Task: estimate the r2SCAN+rVV10 result for the band of the symmetric Ru-C stretch of C bonded to O and Ru (mixed with the skeletal bend at CH bonded to two C and Ru; skeletal bend at C bonded to O and Ru; one mode per cell) at the reacting site after the step Ru(chd)(CO)3 → Ru(chd)(CO)2* + CO (chd = 1,3-cyclohexadiene) on SiO2(101) (α-cristobalite, 4.9 single silanols/nm²) (1.6 nm² surface cell) (remark: not checked against measurements; the product may have lower forms).
Answer: out-of-plane IR intensity per cell 0.3 km/mol